Calculated properties

Compound & Space group & Case & Method & Remark & Result \\
\hline
magnesium tungsten nitride (MgWN$_{2}$) & R3m, No. 160 & H interstitial & DFT (r2SCAN) & may include the filling of a band & binding energy of a single interstitial H atom -3.15 eV \\
Sc3V15C13 & P2/m & interstitial H & DFT (r2SCAN) & - & binding energy of a single interstitial H atom 1.21 eV; change in cell volume induced by one extra hydrogen atom 0.2 Å³; change in total magnetization of the cell upon insertion of one H atom 0.00 μ_B \\